Simulation summary

formula, system, functional, remark, result
an isolated pair of neutral Zr and Tl atoms, "lowest electronic state found, spin-unrestricted", scalar-relativistic r²SCAN, -, net number of unpaired electrons at 2.4 Å 5; net number of unpaired electrons at 2.6 Å 5
an isolated pair of neutral Te and Re atoms, "lowest electronic state found, spin-unrestricted", scalar-relativistic r²SCAN, "spin-contaminated, so the true ground state's may differ", net number of unpaired electrons at 0.45 Å 1; net number of unpaired electrons at 0.5 Å 1
isolated system of one neutral rhodium atom and one neutral gold atom, "lowest state identified, spin-unrestricted SCF", scalar-relativistic r²SCAN, -, net number of unpaired electrons at 1.1 Å 2; net number of unpaired electrons at 1.2 Å 4; net number of unpaired electrons at 1.3 Å 4; net number of unpaired electrons at 1.4 Å 2; net number of unpaired electrons at 1.5 Å 2; net number of unpaired electrons at 1.6 Å 2
isolated system of one neutral argon atom and one neutral hafnium atom, "lowest state identified, spin-unrestricted SCF", scalar-relativistic r²SCAN, "spin-contaminated, so the true ground state's may differ", net number of unpaired electrons at 1.1 Å 0.00; net number of unpaired electrons at 1.2 Å 0.00; net number of unpaired electrons at 1.3 Å 0.00; net number of unpaired electrons at 1.4 Å 0.00; net number of unpaired electrons at 1.5 Å 0.00; net number of unpaired electrons at 2 Å 2
an isolated pair of neutral Fe and Zr atoms, "lowest electronic state found, spin-unrestricted", scalar-relativistic r²SCAN, -, net number of unpaired electrons at 1.6 Å 0.00
an isolated pair of neutral Sr and Pd atoms, "lowest electronic state found, spin-unrestricted", scalar-relativistic r²SCAN, -, net number of unpaired electrons at 1.4 Å 0.00; net number of unpaired electrons at 1.5 Å 0.00; net number of unpaired electrons at 1.6 Å 0.00; net number of unpaired electrons at 1.8 Å 0.00; net number of unpaired electrons at 2 Å 0.00; net number of unpaired electrons at 2.2 Å 0.00
an isolated pair of neutral Sn and Ta atoms, "lowest electronic state found, spin-unrestricted", scalar-relativistic r²SCAN, -, net number of unpaired electrons at 0.45 Å 1; net number of unpaired electrons at 0.5 Å 1; net number of unpaired electrons at 0.6 Å 1; net number of unpaired electrons at 0.7 Å 1; net number of unpaired electrons at 0.8 Å 1; net number of unpaired electrons at 0.9 Å 1
an isolated pair of neutral Be and Cl atoms, "lowest electronic state found, spin-unrestricted", scalar-relativistic MP2, unlike r2SCAN's, net number of unpaired electrons at 0.07 Å 1
an isolated pair of neutral Ne and Pd atoms, "lowest electronic state found, spin-unrestricted", scalar-relativistic r²SCAN, "spin-contaminated, so the true ground state's may differ", net number of unpaired electrons at 0.6 Å 0.00
isolated system of one neutral antimony atom and one neutral mercury atom, "lowest state identified, spin-unrestricted SCF", scalar-relativistic ωB97M-V, unlike r2SCAN's, net number of unpaired electrons at 2.4 Å 1
isolated system of one neutral magnesium atom and one neutral tantalum atom, "lowest state identified, spin-unrestricted SCF", scalar-relativistic LDA, unlike r2SCAN's, net number of unpaired electrons at 0.3 Å 1; net number of unpaired electrons at 0.6 Å 1; net number of unpaired electrons at 1.2 Å 3; net number of unpaired electrons at 1.3 Å 3; net number of unpaired electrons at 2.6 Å 3
isolated system of one neutral lanthanum atom and one neutral hafnium atom, "lowest state identified, spin-unrestricted SCF", scalar-relativistic r²SCAN, "spin-contaminated, so the true ground state's may differ", net number of unpaired electrons at 0.7 Å 1; net number of unpaired electrons at 0.8 Å 1
isolated system of one neutral magnesium atom and one neutral lutetium atom, "lowest state identified, spin-unrestricted SCF", scalar-relativistic Hartree-Fock, unlike r2SCAN's, net number of unpaired electrons at 0.7 Å 5; net number of unpaired electrons at 0.8 Å 5; net number of unpaired electrons at 0.9 Å 5; net number of unpaired electrons at 1.6 Å 1; net number of unpaired electrons at 1.8 Å 1; net number of unpaired electrons at 2.4 Å 1
isolated system of one neutral titanium atom and one neutral nickel atom, "lowest state identified, spin-unrestricted SCF", scalar-relativistic Hartree-Fock, unlike r2SCAN's, net number of unpaired electrons at 0.35 Å 2; net number of unpaired electrons at 1.3 Å 0.00; net number of unpaired electrons at 1.5 Å 0.00; net number of unpaired electrons at 1.6 Å 0.00; net number of unpaired electrons at 1.8 Å 0.00
isolated system of one neutral rhenium atom and one neutral gold atom, "lowest state identified, spin-unrestricted SCF", scalar-relativistic ωB97M-V, unlike r2SCAN's, net number of unpaired electrons at 1.1 Å 2; net number of unpaired electrons at 1.4 Å 0.00; net number of unpaired electrons at 1.5 Å 0.00; net number of unpaired electrons at 2 Å 4; net number of unpaired electrons at 2.2 Å 4
isolated system of one neutral strontium atom and one neutral bismuth atom, "lowest state identified, spin-unrestricted SCF", scalar-relativistic PBE0, unlike r2SCAN's, net number of unpaired electrons at 0.4 Å 5
isolated system of one neutral scandium atom and one neutral zirconium atom, "lowest state identified, spin-unrestricted SCF", scalar-relativistic Hartree-Fock, unlike r2SCAN's, net number of unpaired electrons at 1.6 Å 5; net number of unpaired electrons at 2 Å 7; net number of unpaired electrons at 2.2 Å 7
an isolated pair of neutral Sc and Mn atoms, "lowest electronic state found, spin-unrestricted", scalar-relativistic r²SCAN, -, net number of unpaired electrons at 1.1 Å 0.00; net number of unpaired electrons at 1.2 Å 0.00; net number of unpaired electrons at 1.3 Å 2; net number of unpaired electrons at 1.4 Å 2; net number of unpaired electrons at 1.5 Å 2; net number of unpaired electrons at 1.6 Å 2
isolated system of one neutral gallium atom and one neutral yttrium atom, "lowest state identified, spin-unrestricted SCF", scalar-relativistic r²SCAN, -, net number of unpaired electrons at 0.7 Å 4; net number of unpaired electrons at 0.8 Å 4; net number of unpaired electrons at 0.9 Å 4; net number of unpaired electrons at 1 Å 0.00; net number of unpaired electrons at 1.1 Å 0.00; net number of unpaired electrons at 1.2 Å 0.00
isolated system of one neutral sodium atom and one neutral cesium atom, "lowest state identified, spin-unrestricted SCF", scalar-relativistic r²SCAN, -, net number of unpaired electrons at 0.2 Å 0.00; net number of unpaired electrons at 0.25 Å 0.00; net number of unpaired electrons at 0.3 Å 0.00; net number of unpaired electrons at 0.4 Å 2; net number of unpaired electrons at 0.45 Å 4; net number of unpaired electrons at 0.5 Å 4
an isolated pair of neutral Sc and Sb atoms, "lowest electronic state found, spin-unrestricted", scalar-relativistic MP2, unlike r2SCAN's, net number of unpaired electrons at 1.4 Å 0.00; net number of unpaired electrons at 1.5 Å 0.00
an isolated pair of neutral Mo and Tc atoms, "lowest electronic state found, spin-unrestricted", scalar-relativistic ωB97M-V, unlike r2SCAN's, net number of unpaired electrons at 0.3 Å 1; net number of unpaired electrons at 0.45 Å 1; net number of unpaired electrons at 0.5 Å 1
isolated system of one neutral strontium atom and one neutral lutetium atom, "lowest state identified, spin-unrestricted SCF", scalar-relativistic MP2, unlike r2SCAN's, net number of unpaired electrons at 0.7 Å 1
isolated system of one neutral arsenic atom and one neutral zirconium atom, "lowest state identified, spin-unrestricted SCF", scalar-relativistic r²SCAN, -, net number of unpaired electrons at 2.2 Å 1